Calculated properties

PET-OMat-S (machine-learned potential) predicts that a neutral hydrogen interstitial defect (H_i) in CuCoCr4S8 (#216) (28-atom supercell, referenced to the pure elements) has a defect formation energy of 0.41 eV.
DFT-HSE06 gives a neutral niobium antisite on the arsenic site (Nb_As) (next to 6 Nb) in TaNb7As3P5 (#5) (32-atom supercell, referenced to the pure elements) (remark: doubtful: it includes the strain energy of another functional's geometry) a defect formation energy of 4.58 eV.
DFT-HSE06 gives a neutral missing phosphorus atom (V_P) (next to 1 Ga and 3 In) in In2GaAlP4 (#7) (32-atom supercell, referenced to the pure elements) a defect formation energy of 2.61 eV.
DFT-PBEsol gives a neutral O vacancy (next to 2 Mn and 2 Nb) in Nb6Mn3O11 (P-3m1) (40-atom cell, from the pure elements) (remark: not the ground state) a defect formation energy of 5.22 eV.
DFT (LDA) predicts that a neutral missing zinc atom (V_Zn) in FeZn2Al6 (#189) (27-atom supercell, referenced to the pure elements) (remark: doubtful: it includes the strain energy of another functional's geometry) has a defect formation energy of 1.17 eV.
PET-MAD-S 1.6 (machine-learned potential) gives a neutral missing palladium atom (V_Pd) (5-fold site) in La2Pd3InSn4 (#115) (30-atom supercell, referenced to the pure elements) a defect formation energy of 1.05 eV.
DFT (LDA) gives a neutral Nb-on-Sc antisite (site 2 of 2) in Sc3TaNb2C6 (C2/m) (36-atom cell, from the pure elements) (remark: doubtful: it includes the strain energy of another functional's geometry) a defect formation energy of -0.06 eV.
rev-vdW-DF2 predicts that a neutral lithium interstitial defect (Li_i) in K2MgCoH6 (#147) (30-atom supercell, referenced to the pure elements) (remark: doubtful: it includes the strain energy of another functional's geometry) has a defect formation energy of 0.83 eV.
rev-vdW-DF2 predicts that a neutral missing tungsten atom (V_W) in TaWO4 (#8) (36-atom supercell, referenced to the pure elements) (remark: doubtful: it includes the strain energy of another functional's geometry) has a defect formation energy of 3.95 eV.
mBEEF predicts that a neutral Cd vacancy (site 2 of 2) in Mg3Cd2ZnSe6 (P3m1) (48-atom cell, from the pure elements) (remark: doubtful: it includes the strain energy of another functional's geometry) has a defect formation energy of 3.72 eV.
DFT-r2SCAN gives a neutral arsenic antisite on the sulfur site (As_S) in La8AsTe4S3 (#166) (32-atom supercell, referenced to the pure elements) a defect formation energy of 0.97 eV.
SevenNet-l3i5 (machine-learned potential) predicts that a neutral Mg-on-Ga antisite in Mg2FeGa3 (P63/mmc) (36-atom cell, from the pure elements) has a defect formation energy of 0.61 eV.
DFT (LDA) predicts that a neutral zirconium antisite on the hafnium site (Zr_Hf) in Hf3Zr3IrSb2 (#157) (27-atom supercell, referenced to the pure elements) (remark: doubtful: it includes the strain energy of another functional's geometry) has a defect formation energy of -0.08 eV.
DFT (LDA) predicts that a neutral missing fluorine atom (V_F) in RbAuF6 (#148) (24-atom supercell, referenced to the pure elements) has a defect formation energy of 2.21 eV.
DFT-HSE06 predicts that a neutral missing zinc atom (V_Zn) (site 2 of 3) in Pt2Cu3Zn3 (#47) (32-atom supercell, referenced to the pure elements) (remark: doubtful: it includes the strain energy of another functional's geometry) has a defect formation energy of 1.02 eV.
optB86b-vdW predicts that a neutral Ge vacancy in Ti6GeSi2 (P31m) (54-atom cell, from the pure elements) (remark: doubtful: it includes the strain energy of another functional's geometry) has a defect formation energy of 2.59 eV.